* Mo2Co3Cu in R-3m: r2SCAN spin polarisation near the Fermi level -37.06 %, largest spin moment on one atom 1.984 μB